crystal & case & method & remark & log₁₀ of the rate coefficient in cm³ molecule⁻¹ s⁻¹ at 100 °C in the high-pressure limit & log₁₀ of the rate coefficient in cm³ molecule⁻¹ s⁻¹ at 200 °C in the high-pressure limit & log₁₀ of the rate coefficient in cm³ molecule⁻¹ s⁻¹ at 300 °C in the high-pressure limit & log₁₀ of the rate coefficient in cm³ molecule⁻¹ s⁻¹ at 400 °C in the high-pressure limit \\
\hline
ZnCl + SiCl4 abstraction channel of the gas-phase ZnCl2 + SiCl3 reaction & - & transition-state theory with Eckart tunneling on PBE0-D3(BJ)//ωB97X-D3(BJ) & - & -15.0 & -14.7 & -14.5 & -14.4 \\
the gas-phase reaction Ru(C2H5)Cp(CO)2 + Si(OH)(NH2)3 → Ru(OSi(NH2)3)Cp(CO)2 + C2H6 & second reactant: a molecular model of a silanol on nitride; surface modeled: silicon nitride & transition-state theory with Eckart tunneling on r2SCAN-D4//ωB97X-D3(BJ) & not checked against measurements & -40.3 & -35.3 & -32.0 & -29.6 \\
gas-phase reaction MoCl5 + cyclo[CH2SiH2CH2SiH2] → Mo(CH2SiH2CH2SiH2Cl)Cl4 & second reactant: a molecular model of a carbosilane ring of two Si; surface modeled: a low-k organosilicate & transition-state theory with Eckart tunneling on PW6B95-D3(BJ)//ωB97X-D3(BJ) (ωB97X-V for some structures) & not checked against measurements & -25.3 & -23.2 & -21.8 & -20.8 \\
gas-phase protolysis WH2Cp2 + HCl → WHCp2Cl + H2 & - & transition-state theory with Eckart tunneling on r2SCAN-D4//ωB97X-D3(BJ) & the same calculation in ωB97M-V missed its lab check on rates & -27.9 & -24.7 & -22.5 & -21.0 \\